When a Ta-for-Al substitution in corundum (Al2O3) (charge 0, spin 1, about C3 symmetry, nucleus: Al with 6 O at 1.81 to 1.99 Å, 3.25 Å from the atom with the most spin, mean of 3 alike) is calculated with r2SCAN on HSE06 geometries (remark: the isotropic part lacks core polarization), the ²⁷Al isotropic hyperfine coupling constant is 9.32 MHz and the ²⁷Al dipolar hyperfine coupling b (A∥ = a_iso + 2b) is 0.64 MHz.
We ran PBEsol on HSE06 geometries on a Mo-for-Al substitution in wurtzite AlN [P6_3mc] (charge 0, spin 1/2, about Cs symmetry, nucleus: Al with 4 N at 1.88 to 1.89 Å, 3.13 Å from the atom with the most spin, mean of 2 alike) (remark: the ground state is unsure; the isotropic part lacks core polarization) and found that its ²⁷Al isotropic hyperfine coupling constant is 17.6 MHz and its ²⁷Al dipolar hyperfine coupling b (A∥ = a_iso + 2b) is 1.64 MHz.